DFT results

TiTaO$_4$ (P2/c) by DFT-r2SCAN → D(E) averaged from about 0.4 eV below to about 0.4 eV above E$_F$ 0.278 states/eV per atom, spin polarization near E$_F$ 94.00 %, largest single-site spin moment (m$_{max}$) 0.710 μB
V$_5$Ge (Cmmm) by DFT-PBEsol → ΔH$_f$ -0.21 eV atom⁻¹
Fe5O8 (C2/m), (110) surface, 9.5 Å film by DFT-r2SCAN → D(E) averaged from about 0.2 eV below to about 0.2 eV above E$_F$ 0.222 states/eV per atom, spin polarization near E$_F$ -99.97 %, largest single-site spin moment (m$_{max}$) 3.986 μB
MnCo$_{10}$Ni (Pmm2) by HSEsol → calculated bandgap 0.00 eV